DFT results

Crystal	Space group	Method	Formation enthalpy [eV per atom]
C18H10CrO5	P-1	r2SCAN+rVV10	-0.23